{"formula": "GaB5P6", "sg": "P31m, No. 157", "xc": "PBEsol", "remark": "doubtful", "ε_s": 10.3}
{"formula": "SrCaNBr", "sg": "P-3m1, No. 164", "xc": "r2SCAN", "ε_s": 13.3}
{"formula": "FrBe2BO3F2", "sg": "R32, No. 155", "case": "+2% (0001) biaxial strain, out-of-plane dimension fixed", "xc": "r2SCAN", "ε_s": 5.5}
{"formula": "FrCs2I3Br6", "sg": "C2/m, No. 12", "case": "using the FrCs2I3Cl6 cell parameters", "xc": "r2SCAN", "ε_s": 6.8}
{"formula": "ordered Ba2Sn0.5Si0.5Se4", "sg": "Pm, No. 6", "case": "using the Ba4SnSiS8 cell parameters", "xc": "r2SCAN", "ε_s": 12.7}
{"formula": "CaPb4Se4S", "sg": "I4/m, No. 87", "xc": "PBEsol", "remark": "doubtful", "ε_s": 68.3}
{"formula": "ordered CuAlS1.5Te0.5", "sg": "C2, No. 5", "case": "+2.25% (100) biaxial strain, out-of-plane dimension fixed", "xc": "r2SCAN", "ε_s": 9.1}
{"formula": "KLiZnTe2", "sg": "I-4m2, No. 119", "xc": "r2SCAN+D3(BJ)-ATM", "ε_s": 11.0}